{"compound": "BaLaAlO4", "space_group": "#19", "system": "(120)-oriented surface", "method": "r²SCAN", "surface energy σ [J m⁻²]": 1.16}
{"compound": "NaLiWO4", "space_group": "#91", "method": "r²SCAN", "bulk modulus [GPa]": 62}
{"compound": "Gd12Mg3Al10Si6O48", "space_group": "#148", "method": "r²SCAN", "shear modulus [GPa]": 95, "elastic modulus [GPa]": 240}
{"compound": "La3MgGa3Ge2O14", "space_group": "#150", "method": "r²SCAN", "magnetic moment per atom [μB/atom]": 0.00}
{"compound": "MgVO2", "space_group": "P2/c", "system": "(31-1) surface", "method": "r²SCAN", "surface energy σ [J m⁻²]": 1.26}
{"compound": "PbO", "space_group": "#129", "system": "(001)-oriented surface", "method": "r²SCAN", "ionisation energy I at the semilocal level [eV]": 4.26, "electron affinity at the semilocal level [eV]": 2.42}
{"compound": "BaPd3O7", "space_group": "#148", "method": "HSE06", "calculated lowest direct bandgap [eV]": 2.79}
{"compound": "Ta10C9", "space_group": "R-3m", "method": "r²SCAN", "mass per unit volume [g/cm3]": 14.52, "E_hull (compound itself excluded from the hull) [meV per atom]": 9, "cohesive energy Ec [eV/atom]": 8.49, "DOS(EF) [per eV per atom]": 0.26}
{"compound": "Mg4Pd5Sb4", "space_group": "#115", "method": "r2SCAN+rVV10", "shear modulus [GPa]": 37, "elastic modulus [GPa]": 98}
{"compound": "CsIn2Te4", "space_group": "I422", "method": "r2SCAN+rVV10", "V/N [Å3/atom]": 42.0}
{"compound": "NdSb5O12", "space_group": "#166", "method": "r²SCAN", "V/N [Å3/atom]": 13.9}
{"compound": "Sr4AgInTe2O12", "space_group": "#2", "method": "r²SCAN", "calculated E_gap [eV]": 1.04}
{"compound": "Al5Ge", "space_group": "Cmmm", "system": "(010) surface", "method": "r²SCAN", "WF [eV]": 4.39}
{"compound": "Ni3Pt2", "space_group": "P4mm", "method": "r²SCAN", "ΔHf [eV/atom]": -0.07}
{"compound": "Be2Ti3O8", "space_group": "#64", "method": "r²SCAN", "magnetic moment per atom [μB/atom]": 0.00}
{"compound": "Ce2Be17", "space_group": "#166", "method": "r²SCAN", "mass per unit volume [g/cm3]": 3.58, "E_hull (compound itself excluded from the hull) [meV per atom]": 82, "cohesive energy Ec [eV/atom]": 3.89, "DOS(EF) [per eV per atom]": 0.31}